According to HLE17, Cu₂WCl₆ in #146 (remark: doubtful: a missing or small moment may come from starting with too little spin, or none) has a calculated energy band gap of 0.0 eV.

At the DFT (PBEsol) level, Cd₆SSe₃Te₂ in #156 shows a calculated energy band gap of 0.0 eV.

At the HSE06+D3(BJ) level, AlS in #194 shows a calculated energy band gap of 2.1 eV.

At the HSE06 hybrid DFT level, CsScHgF₆ in #149 shows a calculated energy band gap of 5.4 eV.

According to HSE06 hybrid DFT, SrMgSi₄ in #191 has a calculated energy band gap of 0.0 eV.

According to DFT (PBEsol), Rb2NaFeBr6 in Immm (spins parallel) (remark: doubtful) has a calculated energy band gap of 0.3 eV.

At the DFT (PBEsol) level, CrB-type NbB in #63 (+2.25% biaxial strain in the (001) plane) shows a calculated energy band gap of 0.0 eV. As measured, unstrained NbB (B_f, Cmcm) has a band gap of 0 eV (a metal, no gap).

At the r2SCAN meta-GGA level, YAgCuPb in #216 shows a calculated energy band gap of 0.0 eV.

At the HSE06 hybrid DFT level, CaMgNiGa₂ in #123 shows a calculated energy band gap of 0.0 eV.

According to BLYP, Rb2CuAgHfTe4 in C222 has a calculated energy band gap of 1.6 eV.

At the r2SCAN meta-GGA level, CrZn₃Se₄ in #215 (spins alternating (110) planes) shows a calculated energy band gap of 0.0 eV.

At the DD-r2SCANH level, C₆F₄I₂ in #14 (+2% biaxial strain in the (001) plane) shows a calculated energy band gap of 5.6 eV.

According to OFR2, ZrTiPt₂Si₂ in #160 has a calculated energy band gap of 1.2 eV.

At the BLYP level, Zr₂WGe₆ in #21 shows a calculated energy band gap of 0.0 eV.

At the DFT (PBEsol) level, AgCo₃Al₄ in #123 shows a calculated energy band gap of 0.0 eV.

According to DD-RSH-CAM, SrMnF₆ in #149 has a calculated energy band gap of 9.3 eV.